First-principles data

At the r2SCAN level, hexagonal TiTaAl (P6₃/mmc) shows a mean phonon frequency (Ti) of 239 cm-1, a mean phonon frequency (Ta) of 131 cm-1 and a mean phonon frequency (Al) of 303 cm-1.
At the r2SCAN level, ilmenite NaSbO₃ shows a mean phonon frequency (Na) of 196 cm-1, a mean phonon frequency (Sb) of 238 cm-1 and a mean phonon frequency (O) of 465 cm-1.